First-principles data

In₂AlAs₃ in I4̄m2, no. 119 by PBEsol => calculated smallest direct gap 0.294 eV
In7As6Sb in I-4m2 by PET-OMAD-S+D3(BJ) (machine-learned potential) => formation energy -0.1 eV per atom
MgZnO₂ in Cm, no. 8, Al substituting for Zn (Al_{Zn}) (site 2 of 2), 25% Al substitution by PBE => lattice constant a 11.86 Å, lattice constant b 3.304 Å, lattice constant c 5.664 Å, mean distance from the doped site to its 4 nearest neighbours 1.822 Å, change in volume per atom 0.025 %
Hf₅Al₂C₃ in R3̄m, no. 166 by SevenNet-l3i5 (machine-learned potential) => elastic constant C44 73.29 GPa
CuTiO₂(112̄0) surface in R3̄m, no. 166, thickness t = 8.7 Å by SevenNet-l3i5 (machine-learned potential) => surface energy 0.9 J/m²
ZrTiS₂(1 1 0) surface in P4mm, no. 99, thickness t = 9.8 Å by RPBE (remark: doubtful: it includes the strain energy of another functional's geometry) => surface energy 0.2 J/m²
GaS in R3̄m, no. 166, C substituting for Ga (C_{Ga}), 7.14% C substitution by LDA (remark: doubtful: the moment doesn't fit the electron count, so bands are partly filled on this k-mesh) => net spin moment of the cell 0.851 μB, largest spin moment on one atom 0.099 μB
ZrVSi(1 0 0) surface in P4/nmm, no. 129, thickness t = 11.1 Å by PBEsol (remark: doubtful: it includes the strain energy of another functional's geometry) => surface energy 2.7 J/m²
CuCr2S4 in I41/amd, neutral Cu vacancy, 28-atom cell, from the pure elements by PBE => formation energy 1.2 eV
ScInN₂(1 1 0) surface in P4/mmm, no. 123, thickness t = 4.6 Å by r²SCAN+SOC => electron affinity 3.7 eV
HfNiGeSi in P2₁/m, no. 11 by PBE (remark: doubtful: it includes the strain energy of another functional's geometry) => formation energy -0.4 eV per atom
α-quartz SiO2 in P3121, (10-10) surface, 5.7 Å film by LDA => calculated band gap 3.7 eV; vs measured: bulk SiO2 (α-quartz, P3121): band gap 8.9 eV
WHf₂MoS₅Se₃ in Pm, no. 6 by r²SCAN => density of states within about 0.4 eV of the Fermi level 0.476 states/eV per atom
NaLi3Ge8N12 in Cm by PBE => electron effective mass 0.29 electron masses
Sn4S7Se in P1, neutral S vacancy (site 3 of 7), 24-atom cell by r²SCAN => calculated widest gap near the Fermi level 0.745 eV, calculated gap between filled and empty levels 0.745 eV
ZrTaCN in R3m, no. 160 by PBE => lattice constant a 3.207 Å, lattice constant c 15.82 Å, density 10.54 g/cm³, mean distance to the nearest neighbour 2.239 Å, shortest distance between two atoms 2.201 Å
Ga3AlIn2N6 in P31m, (10-10) surface, 14.8 Å film by PBEsol => mean distance to the nearest neighbour 1.936 Å, distance between the film's outermost nuclei 13.09 Å, shortest distance between two atoms 1.845 Å
InAlO₃ in R32, no. 155 by HSE06@PBE => calculated band gap 3.9 eV
CeHfO₄ in P4/mmm, no. 123 by PBE => density 8.686 g/cm³, mean distance to the nearest neighbour 2.251 Å, mean distance from Ce to its 8 nearest neighbours 2.331 Å, mean distance from Hf to its 8 nearest neighbours 2.235 Å
GdAgS₂(112̄0) surface in R3m, no. 160, thickness t = 4.4 Å by PBE => mean distance to the nearest neighbour 2.495 Å, distance between the film's outermost nuclei 2.868 Å, shortest distance between two atoms 2.421 Å
lonsdaleite Ge(112̄0) surface, hydrogen-terminated film, 6.0 Å thick by PBEsol => distance between the film's outermost nuclei other than H 3.920 Å, shortest distance between two atoms other than H 2.438 Å
NaLiSe(1 1 0) surface in F4̄3m, no. 216, thickness t = 4.6 Å by LDA (remark: doubtful: the cells may differ in a second way, such as a distortion that only some of them made, so their differences needn't come from the stated change) => electron affinity 1.7 eV
ScHf₃N in Cmcm, no. 63 by PET-OMat-S (machine-learned potential) => volume 19 Å³ per atom
InGaMgO4 in R3m, (11-20) surface, 6.6 Å film by LDA => surface energy 1.4 J/m²